{"compound": "cubic Ba2NbSnO6", "space_group": "Fm-3m", "method": "DFT-r2SCAN", "wavenumber of the lowest-lying optical phonon at the Brillouin zone centre (negative if imaginary) [cm⁻¹]": -94.74}
{"compound": "monoclinic K2CdCl4", "space_group": "C2/m", "method": "DFT-PBEsol", "electron effective mass [m₀]": 0.42}
{"compound": "CaSiN2", "space_group": "I-42d", "system": "at 15 GPa", "method": "DFT-HSE06", "computed band gap [eV]": 5.57, "experiment": "CaSiN2 (orthorhombic, Pbca) at ambient pressure: optical gap = 4.16 eV (approximate value, diffuse reflection spectrum)"}
{"compound": "tetragonal NaMgSbO4", "space_group": "I-4", "system": "at 20 GPa", "method": "DFT-PBEsol", "cell volume per atom [Å^3/atom]": 11.1}